Calculated properties

a rock salt LaO(311) slab in Fm3̄m, No. 225 was studied in GGA-PBE, where its surface energy per unit area equals 0.92 J m⁻².

InAs doped to 10^19.39 cm⁻³ with zinc and grown at 900 °C with the anion chemical potential a fraction 0.7 of the way from the anion-poor to the anion-rich limit was studied in VASP (PBEsol with hybrid band edges), where its log₁₀ of the hole density in cm⁻³ equals 19.31, its log₁₀ of the charge carried by compensating defects in e per cm³ equals 18.4, its base-10 logarithm of the equilibrium solubility in cm⁻³ equals 21.00 and its chemical-potential supersaturation equals -0.329 eV.

Within r²SCAN, double perovskite NbScCa₂O₆ is found to have a heat of formation of -3.42 eV atom⁻¹.

A hydrogen interstitial (Hᵢ) in NbCu₃Te₂S₂ in Cmm2, No. 35 was studied in the study of a defect (r2SCAN, against HSE06's band edges), where its defect formation energy at mid-gap under the most favorable growth conditions equals 2.00 eV.